formula	case	method	remark	result
TiCl4/hydroxylated α-Al2O3(0001), bridging OH density 15.3 nm⁻²	intact molecule, surface coverage 0.73 nm^-2	r2SCAN+rVV10	-	shortest bond from adsorbate Ti to surface O 2.13 Å; shortest hydrogen bond (O-H···Cl, from the surface's H to the acceptor) 2.20 Å; largest change in Ti-Cl bond length on adsorption 0.325 Å
h-BN-like AlN with 33.3% Sc substitution on the cation sublattice, layers constrained to be planar	epitaxially strained to the (0001) plane of the wurtzite phase at +2% biaxial strain, single Al32Sc16N48 SQS	r2SCAN+rVV10	-	mean Bader charge of Al 2.52 e; mean Bader charge of Sc 1.86 e; mean Bader charge of N -2.30 e
amorphous In-Zn oxide (In:Zn = 5:1)	O atom (bonded to 5 In at 2.18 to 2.58 Å), defect-free, quenched sample 1	r2SCAN with semicore states	such values missed their lab check; a learned potential made the glass	quadrupole coupling C_Q of ¹⁷O -1.78 MHz
Ir(111), with a quarter layer of O in fcc hollows (2×2)	C atom (in C4H10AlO; bonded to H, O and 2 C) of reacted AlMe2(OiPr) (split into C4H10AlO (on Ir and O) and CH3 (on O)), coverage 0.98 per nm²	r2SCAN ΔSCF on r2SCAN+rVV10 geometries	its lab check passed, but had no case like this; other products may be lower	core-level C 1s binding energy (from the Fermi level, calibrated to one measured line) 285.92 eV
oxygen interstitial (O_i) in a-In-Ga-Zn-O with In:Ga:Zn = 3:1:1	site with a peroxide configuration at q = 0, one O bonded to two In (2.11, 2.11 Å), the other to Zn (2.06 Å) and In (2.15 Å)	HISS	a learned potential made the glass; not checked against measurements, and a related check on crystals missed; one site in one model	transition level below conduction band (0/-2) 1.17 eV; transition level above valence band (0/-2) 1.94 eV
Σ3 [1-10] tilt ATGB in fcc Cu with (11-1) and (-1-15) terminating planes	-	DFT-r2SCAN	not checked against measurements; a lower structure may exist	work of separation 2.72 J/m²
gaseous SnCl(NH2)3	-	PBE0-D3(BJ)	-	dipole moment 0.46 D; HOMO energy -7.79 eV; computed HOMO-LUMO gap 6.60 eV; zero-point energy 203.5 kJ/mol; standard entropy at 298 K 396 J/(mol K); harmonic wavenumber of the strongest infrared band 557 cm-1
Si(111)-Cl surface	reaction GeH4(g) + Cl* → H* + GeH3Cl(g) (exchange with a surface group; the two bonds swap partners) at a surface Si atom, lateral cell area of 1.15 nm²	r2SCAN+rVV10	-	H-Si distance at the transition state (a bond that the reaction forms) 1.68 Å; Ge-Cl distance at the transition state (a bond that the reaction forms) 2.50 Å; H-Ge distance at the transition state (a bond that the reaction breaks) 1.97 Å; Si-Cl distance at the transition state (a bond that the reaction breaks) 2.23 Å; lower bound on the transition state's imaginary frequency 407 cm-1